formula  space group  case  method  remark  result
A-type lanthanum(III) oxide  -  platinum dopant on a lanthanum site (Pt_La)  DD-RSH-CAM  this charge state isn't settled  distance from the Pt atom to its nearest neighbour, O (charge +1) 2.08 Å; displacement of the Pt atom from the lattice site (charge +1) 0.31 Å; distance from the Pt atom to its nearest neighbour, O (charge -1) 2.01 Å; displacement of the Pt atom from the lattice site (charge -1) 1.20 Å; distance from the Pt atom to its nearest neighbour, O (charge -3) 2.01 Å; displacement of the Pt atom from the lattice site (charge -3) 1.28 Å
hafnium zirconate  Cmmm  platinum dopant on a hafnium site (Pt_Hf)  HSE06  -  distance from the Pt atom to its nearest neighbour, O (charge -1) 2.05 Å; displacement of the Pt atom from the lattice site (charge -1) 0.00 Å; distance from the Pt atom to its nearest neighbour, O (charge -2) 2.06 Å; displacement of the Pt atom from the lattice site (charge -2) 0.00 Å; distance from the Pt atom to its nearest neighbour, O (charge -4) 1.95 Å; displacement of the Pt atom from the lattice site (charge -4) 1.30 Å